Simulation summary

A surface Hf atom (bonded to 7 O, and to N of the adsorbate; 1.9 Å below the adsorbate-free surface's top heavy atom) beside reacted W(NtBu)2(NMe2)2 (turned into C12H31N4OW (with OH from the slab, on Hf and O)) on hydroxylated monoclinic HfO2(-111), with 2.3 terminal OH and 2.3 bridging OH per nm² (coverage 0.57 per nm²) was studied in r2SCAN ΔSCF on r2SCAN+rVV10 geometries (remark: its lab check passed, but had no case like this; its calibration, in a metal, may not carry over; other products may be lower; less sure for a transition metal in a compound), where its binding energy Eb of the hafnium 4f7/2 level with respect to the vacuum level of the surface without adsorbates (calibrated to one measured line) equals 21.47 eV.